Computed values

## Ti2Zn3Si (Cmmm)
DFT-r2SCAN results
average volume per atom: 15 Å³/atom

## Fe2Rh3Be4Si (P4/mmm)
DFT-r2SCAN results
heat of formation: -0.4 eV atom⁻¹

## CuFeHf2O6 (P21/c)
r2SCAN+U results
maximum local moment m_max: 3.68 μ_B
saturation magnetization: 0.00 T
lowest energy among non-FM spin configurations, referenced to FM: -92 meV per magnetic atom

## CoPd2Au6Cd9 (C2/m)
DFT-r2SCAN results
maximum local moment m_max: 1.92 μ_B
saturation magnetization: 0.00 T
absolute value of the spin polarization at E_F: 0.00 %
lowest energy among non-FM spin configurations, referenced to FM: -8 meV per magnetic atom

## zircon-type ScAsO4 (I4_1/amd), without spin polarization
r2SCAN+U results
D_calc: 4.41 g cm⁻³

## BeH(BH4) (I-4)
DFT-r2SCAN results
D_calc: 0.61 g cm⁻³
ΔE vs. competing phases: 22 meV per atom
atomization energy per atom: 3.20 eV atom⁻¹

## MnTaN (P4/nmm)
DFT-PBEsol results
heat of formation: -0.8 eV atom⁻¹

## Ta4Fe4Ru4Al3Sn (P-43m)
DFT-r2SCAN results
heat of formation: -0.4 eV atom⁻¹

## cubic NiS2
DFT-r2SCAN results
D_calc: 4.42 g cm⁻³
ΔE vs. competing phases: -52 meV per atom
atomization energy per atom: 3.95 eV atom⁻¹
experiment: density 4.46 g/cm³ (vaesite, Ni-saturated phase, X-ray lattice data)

## Sr3Ca3Al4Te2O18 (P321)
DFT-r2SCAN results
magnetic moment per atom: 0.0 μ_B/atom

## InSi (Cccm)
DFT-r2SCAN results
average volume per atom: 24 Å³/atom

## Ca3TeSe2 (P-3m1)
DFT-r2SCAN results
D_calc: 3.99 g cm⁻³
ΔE vs. competing phases: 18 meV per atom
atomization energy per atom: 4.44 eV atom⁻¹

## FeIn2Se3S (P1)
r2SCAN+rVV10 results
maximum local moment m_max: 2.91 μ_B
saturation magnetization: 0.00 T
lowest energy among non-FM spin configurations, referenced to FM: -360 meV per magnetic atom

## SrZr3CS5 (P-1)
DFT-r2SCAN results
heat of formation: -1.7 eV atom⁻¹

## NiAl2O5 (P-1)
r2SCAN+U results
D_calc: 4.50 g cm⁻³
ΔE vs. competing phases: 91 meV per atom

## NiV6Te6 (P-62m)
r2SCAN+rVV10 results
D_calc: 6.93 g cm⁻³
ΔE vs. competing phases: 112 meV per atom
atomization energy per atom: 4.28 eV atom⁻¹

## BaW2O7 (P21/c)
DFT-r2SCAN results
D_calc: 7.12 g cm⁻³
ΔE vs. competing phases: 26 meV per atom
atomization energy per atom: 6.41 eV atom⁻¹

## W2N3 (P6_322)
DFT-r2SCAN results
average volume per atom: 11 Å³/atom

## LaYMgO4 (P21/c)
DFT-r2SCAN results
D_calc: 5.34 g cm⁻³
ΔE vs. competing phases: 140 meV per atom
atomization energy per atom: 6.43 eV atom⁻¹

## AlSn3Sb3 (P-3m1)
r2SCAN+rVV10 results
D_calc: 5.91 g cm⁻³
ΔE vs. competing phases: 30 meV per atom
atomization energy per atom: 3.26 eV atom⁻¹
electronic DOS g(E_F): 0.23 per eV per atom

## Sr2FeRuO6 (P2_1/c)
r2SCAN+U results
magnetic moment per atom: 0.0 μ_B/atom

## Mn4Ir3Ge (Pmmm)
DFT-r2SCAN results
remark: the magnetic order is undecided
maximum local moment m_max: 3.73 μ_B
saturation magnetization: 0.09 T
absolute value of the spin polarization at E_F: 30 %
lowest energy among non-FM spin configurations, referenced to FM: -220 meV per magnetic atom

## MnRhGe (P6_3/mmc)
DFT-r2SCAN results
heat of formation: -0.5 eV atom⁻¹

## Y2FeNi2 (Cmce)
DFT-r2SCAN results
maximum local moment m_max: 2.77 μ_B
saturation magnetization: 0.00 T
absolute value of the spin polarization at E_F: 0.00 %
lowest energy among non-FM spin configurations, referenced to FM: -107 meV per magnetic atom